{"formula": "dissociation of WH₂F₄ into WHF₄ and H in the gas phase", "xc": "r2SCAN-D4//ωB97X-D3(BJ)", "remark": "not checked against measurements", "bond dissociation energy at 0 K [eV]": 2.26}
{"formula": "the gas-phase dissociation Zn(O2CH) → Zn + O2CH", "xc": "B2GP-PLYP-D3(BJ)//ωB97X-D3(BJ)", "remark": "not checked against measurements", "bond dissociation energy at 0 K [eV]": 2.31}
{"formula": "the gas-phase dissociation Zn(OH)(dmap) → Zn(dmap) + OH", "case": "dmap: 1-dimethylamino-2-propoxo", "xc": "PBE0-D3(BJ)//ωB97X-D3(BJ)", "remark": "not checked against measurements", "bond dissociation energy at 0 K [eV]": 4.18}
{"formula": "the gas-phase dissociation SiCpH2 → SiCpH + H", "xc": "r2SCAN-D4//ωB97X-D3(BJ)", "remark": "not checked against measurements", "bond dissociation energy at 0 K [eV]": 2.34}
{"formula": "the gas-phase dissociation CoCp(CNMe) → Co(CNMe) + Cp", "case": "CNMe: methyl isocyanide", "xc": "PBE0-D3(BJ)//ωB97X-D3(BJ)", "remark": "not checked against measurements", "bond dissociation energy at 0 K [eV]": 3.80}
{"formula": "dissociation of CrCl₂ into CrCl and Cl in the gas phase", "xc": "B2GP-PLYP-D3(BJ)//ωB97X-D3(BJ)", "remark": "not checked against measurements", "bond dissociation energy at 0 K [eV]": 3.75}
{"formula": "dissociation of SiCl₂BrI into SiClBrI and Cl in the gas phase", "xc": "CCSD(T)//ωB97X-D3(BJ)", "remark": "not checked against measurements", "bond dissociation energy at 0 K [eV]": 4.48}
{"formula": "dissociation of TaClBr₄ into TaBr₄ and Cl in the gas phase", "xc": "r2SCAN-D4//ωB97X-D3(BJ)", "remark": "not checked against measurements", "bond dissociation energy at 0 K [eV]": 3.67}
{"formula": "dissociation of GeH₂(PH₃) into GeH(PH₃) and H in the gas phase", "xc": "r2SCAN-D4//ωB97X-D3(BJ)", "remark": "not checked against measurements", "bond dissociation energy at 0 K [eV]": 2.82}
{"formula": "gas-phase dissociation ZrCl4(SMe2) → ZrCl4 + Me2S", "xc": "ωB97M-V//ωB97X-D3(BJ)", "remark": "not checked against measurements", "bond dissociation energy at 0 K [eV]": 0.77}
{"formula": "gas-phase dissociation Hf(NMe2)2(OEt) → Hf(NMe2)(OEt) + NMe2", "xc": "ωB97M-V//ωB97X-D3(BJ)", "remark": "not checked against measurements", "bond dissociation energy at 0 K [eV]": 3.63}
{"formula": "dissociation of Ru(O)H into RuO and H in the gas phase", "xc": "r2SCAN-D4//ωB97X-D3(BJ)", "remark": "not checked against measurements", "bond dissociation energy at 0 K [eV]": 2.81}
{"formula": "gas-phase dissociation SiCl2(SMe2) → SiCl2 + Me2S", "xc": "PBE0-D3(BJ)//ωB97X-D3(BJ)", "remark": "not checked against measurements", "bond dissociation energy at 0 K [eV]": 0.88}
{"formula": "the gas-phase dissociation SiMe2F(NHSiMe3) → SiMeF(NHSiMe3) + CH3", "xc": "PBE0-D3(BJ)//ωB97X-D3(BJ)", "remark": "not checked against measurements", "bond dissociation energy at 0 K [eV]": 3.93}
{"formula": "the gas-phase dissociation BH(NMe2) → BH + NMe2", "xc": "r2SCAN-D4//ωB97X-D3(BJ)", "remark": "not checked against measurements", "bond dissociation energy at 0 K [eV]": 4.95}
{"formula": "the gas-phase dissociation HOCO → CO + OH", "case": "parent molecule: hydroxyformyl radical", "xc": "ωB97M-V//ωB97X-D3(BJ)", "remark": "not checked against measurements", "bond dissociation energy at 0 K [eV]": 1.01}